{"compound": "hexagonal LaYNi4In2", "space_group": "P-6m2, No. 187", "method": "r²SCAN", "phonon resistivity ρph perpendicular to c at T = 300 K [μΩ·cm]": 18.44, "phonon-limited electrical resistivity ρc at 300 K [μΩ·cm]": 46.30, "λ": 0.372, "conduction-electron mean free path at 300 K [nm]": 5.952}
{"compound": "hexagonal ZnO", "space_group": "P6_3mc, No. 186", "system": "(11-20) plane strained biaxially by -1%", "method": "r²SCAN", "volume [A^3/atom]": 12}
{"compound": "orthorhombic YTiAg4", "space_group": "Cmmm, No. 65", "method": "GGA-PBEsol", "DOS within ~0.2 eV of EF [states/eV per atom]": 0.628, "degree of spin polarisation around EF [%]": 34.56, "isotropic shear modulus μ (Hill approximation) [GPa]": 27.45, "Young's modulus (Voigt–Reuss–Hill average) [GPa]": 75.76, "maximum site-projected spin moment [μB]": 0.546, "isotropically averaged Drude plasma energy [eV]": 2.902}
{"compound": "monoclinic La2PtSi3", "space_group": "C2, No. 5", "method": "HSEsol", "volume [A^3/atom]": 21}